First-principles data

Within rMS-RPBEl, SiGe (Pmma, orthorhombic) is found to have a ΔE vs. P4322 order of 0.459 meV atom⁻¹.